DFT results

GGA-PBEsol run on rhombohedral ZrHfAl4C5 [R3m, rhombohedral], N_C (site 4 of 5), 1 in 15 finished: energy of substitution = -3.53 eV
PBE+D3(BJ) run on trigonal SnTiSe4 [P-3m1, trigonal], Al_Ti, under +1% of biaxial strain in the (0001) plane, 1 in 4 finished: energy of substitution = 1.53 eV